formula; space group; system; functional; surface energy [J/m2]
PtIrSi3 (0001); #164; -; r2SCAN; 1.32
half-Heusler PbAuLa (100); -; alternative termination; r2SCAN; 1.01